Ba2TiSnO6 (P4/mmm), +3% biaxial strain in the (110) plane by GGA-PBEsol -> out-of-plane strain ε_⊥ for the (110) orientation -1.812 %
EuPd2Ge2 (P4/nmm), -1.5% biaxial strain in the (110) plane by GGA-PBE -> out-of-plane strain ε_⊥ for the (110) orientation 2.254 %